Calculated properties

tetragonal ordered SrMnSn0.75Ge0.25 (space group I4mm)
functional: PET-OMat-S (machine-learned potential)
remark: not the ground state
atomic volume: 28 Å3/atom